Simulation summary

Crystal; Case; Functional; Zn Hirshfeld charge [e]; H Hirshfeld charge [e]
gaseous ZnH⁻; singlet, anion of: zinc monohydride; ωB97X-D3(BJ); -0.63; -0.37